LDA run on Zn6Se4TeS (space group C222) finished: hole mass (harmonic mean over directions) = 0.233 m_e
HLE17 run on SiO₂ (space group #182), substitutional Pd impurity at the Si site, sublattice concentration 1/12 finished: net spin moment of the cell = 4 μB, largest spin moment on one atom = 1.690 μB
SOGGA run on HfNi6Si6 (space group P6/mmm), (10-11) surface, 11.1 Å film finished: work function = 4.91 eV
MS2 run on rhombohedral As₂Te₃, two-dimensional (2D) nanosheet, 3 monolayers finished: hole mass (harmonic mean over directions) = 0.262 m_e